GGA-PBEsol gives the (0001) surface plane of Na (space group P63/mmc) (15.5 Å film) a vacuum work function of 2.96 eV. In the lab, Na (Im-3m) shows a work function of 2.75 eV (very pure sample). r²SCAN predicts that the (010) surface of PtCu5 (space group Cmmm) (10.8 Å film) has a vacuum work function of 4.49 eV. DFT-LDA predicts that the (0001) surface of D019 MgCd3 (space group P63/mmc) (7.5 Å film) has a vacuum work function of 4.25 eV. GGA-PBEsol predicts that the (11-20) surface of HfTiN2 (space group P-6m2) (9.2 Å film) has a vacuum work function of 3.31 eV. GGA-PBE gives the (110) surface plane of clinocervantite (SbO2) (10.1 Å film) a vacuum work function of 5.67 eV. r²SCAN gives the (111) surface plane of Th3Y (space group Pm-3m) (5.7 Å film) a vacuum work function of 3.54 eV. RPBE gives the (11-20) surface plane of NbTaC2 (space group P-6m2) (9.1 Å film) a vacuum work function of 3.43 eV. GGA-PBE gives the (110) surface of PbGe (space group F-43m) (13.7 Å film) a vacuum work function of 4.27 eV.